aluminum bismuth phosphide (Al$_{2}$BiP) [I-42d], Al-site Fe (FeAl) by r²SCAN+rVV10, against HSE06's band edges -> defect's acceptor level, above the valence-band top 0.80 eV, defect's deepest level, from the nearer band edge 0.66 eV
intermetallic Co$_{3}$Ru$_{4}$ (01-15) surface [R-3m] by r²SCAN -> surface energy 2.4 J/m2
Cu5Cr2O10 [P-1] by r²SCAN+U+rVV10 -> bulk modulus 74 GPa
indium niobium fluoride (InNbF$_{6}$) [Fm-3m] by HSE -> energy of formation -2.9 eV/atom
strontium zinc oxide (SrZn$_{7}$O$_{8}$) [P3m1] by HSE -> calculated band gap with spin-orbit coupling 2.67 eV, density 5.43 g/cm³, energy above competing phases 57 meV/atom
AgZn$_{2}$BO$_{4}$ [I-42m] by HSE -> net moment 0.0 μB/atom
Ba8Sr8ZrTi15O48 [I4mm] by r²SCANh -> volume 12 Å³/atom
CsK$_{2}$ScV$_{2}$O$_{8}$ [P-3m1] by a search for hops corrected in HSE06 (with a learned potential, which alone relaxed some or all structures) -> migration barrier for interstitial Cu along the easiest path, by HSE06 0.894 eV
calcium gallium silicide (Ca$_{2}$GaSi) [Amm2] by r²SCAN -> calculated band gap 0.0 eV
BaBiO(BO$_{3}$) [Pnma] by HSE -> calculated least direct gap 5.11 eV
intermetallic Ti$_{2}$ReOs [Fm-3m] by r²SCAN+rVV10 -> calculated band gap 0.0 eV
intermetallic CaAg$_{2}$Bi$_{2}$ (001) surface [P4/nmm] by r²SCAN -> work function 4.5 eV
Sr$_{2}$CuCrO$_{3}$S [P4/nmm] by a learned potential, on slabs that it relaxed and DFT didn't -> mean surface energy of the equilibrium shape, from slabs that a learned potential relaxed and DFT didn't 1.01 J/m², share of the equilibrium shape on its main form of face, from slabs that a learned potential relaxed and DFT didn't 62 %, flatness of the equilibrium shape, from slabs that a learned potential relaxed and DFT didn't 1.26, elongation of the equilibrium shape, from slabs that a learned potential relaxed and DFT didn't 1, sphericity of the equilibrium shape, from slabs that a learned potential relaxed and DFT didn't 0.905
titanite-type CaAlSiO$_{4}$F (100) surface by r²SCAN -> ionization energy 6.8 eV
Au2GaAlSe4 [I-4] by r²SCAN+rVV10 -> net moment 0.0 μB/atom
intermetallic FeCo$_{6}$Al$_{5}$ [P-3m1] by r²SCAN -> energy of formation -0.5 eV/atom
cesium lanthanum copper selenide (CsLa$_{2}$CuSe$_{4}$) [Cmcm], (130) slab by r²SCAN+rVV10 -> semilocal electron affinity 3.00 eV, semilocal ionisation energy 4.18 eV
intermetallic CaMg$_{8}$ [I4/mmm] by r²SCAN -> energy of formation 0.0 eV/atom
beryllium nickel selenide (Be$_{26}$NiSe$_{27}$) [F-43m] by r²SCAN (remark: the magnetic order is undecided) -> largest atomic moment 1.30 μB, magnetisation 0.02 T
Ag$_{3}$NSeO$_{3}$ [R3c] by HSE06 with spin-orbit coupling where it matters, over all directions -> mean electron mass 0.46 m_e
CoGa2O4 [Fd-3m] by r²SCAN+U -> largest atomic moment 2.52 μB, magnetisation 0.00 T, lead of parallel spins over the best other order -9 meV per magnetic atom
lanthanum gold oxide (LaAuO$_{2}$) [P6$_{3}$/mmc] by HSE -> volume 19 Å³/atom
intermetallic BaNiAl$_{4}$ (001) surface [Pmma], NSP calculation by r²SCAN -> work function 1.9 eV
cesium vanadium oxide (Cs$_{2}$V$_{5}$O$_{13}$) [I4mm] by r²SCAN+U -> net moment 0.0 μB/atom